crystal  symmetry  theory  remark  highest optical phonon frequency at Γ [cm-1]
tetragonal Hf-Ti-Ag compound HfTiAg  P4/nmm  HSE06  without LO-TO splitting  306
tetragonal Nb-Ti-Au compound Nb₂TiAu₂  I4/mmm  PBEsol  without LO-TO splitting  269